Computed values

formula & system & functional & total spin magnetic moment of the cell [μB] & maximum local spin moment [μB] \\
\hline
thortveitite-type scandium pyrogermanate & Ti$_{Sc}$ defect, 1 in 6 & DFT (PBEsol) & 0.926 & 0.441 \\